The etch step *Ga + *NH + HF(g) + H2O(g) → *Ga-F + *NH-H + H2O(g) (HF splitting its H-F bond over Ga and NH, with H2O as the proton's relay) on GaN(101̄0) with each surface Ga terminated by one F and each surface N by one H (0.99 nm² cell) was studied in r2SCAN+rVV10 (remark: the product has a lower form), where its length of the new Ga-F bond in the product equals 1.83 Å and its length of the new N-H bond in the product equals 1.03 Å. Within harmonic transition-state theory on rev-vdW-DF2, Al(CH₃)F₂(ads) → Al(CH₃)F(ads) + F(ads) on the Rh(100) surface (remark: this method missed its lab check on barriers) is found to have a log10 of the forward rate constant in s⁻¹ (200 °C) of 4.0, a log10 of the forward rate constant in s⁻¹ (300 °C) of 5.6, a log10 of the forward rate constant in s⁻¹ (400 °C) of 6.7, a log10 of the backward rate constant in s⁻¹ (300 °C, per site at unit coverages) of 9.7 and a log10 of the reaction probability per collision from the gas (300 °C) of -0.6. Within optB88-vdW//rev-vdW-DF2, Al(C2H5)2Cl adsorbed on Al-terminated θ-CuAl2(001) (remark: the same calculation in rev-vdW-DF2 missed its lab check on binding energies) is found to have a harmonic free energy of adsorption at 10 Pa (200 °C) of -0.27 eV, a harmonic free energy of adsorption at 10 Pa (300 °C) of -0.01 eV and a harmonic free energy of adsorption at 10 Pa (400 °C) of 0.25 eV. Within r2SCAN, a C_{Al} center in α-aluminum(III) oxide (#167) (net spin 1 μB at charge -2 and 2 μB at charge -3) (remark: one charge is never the lowest (negative U); the spin is unsure) is found to have a mass-weighted displacement ΔQ between the charge states (-2/-3) of 2.19 amu^½ Å and a largest displacement of an atom between the charge states (-2/-3) of 0.37 Å.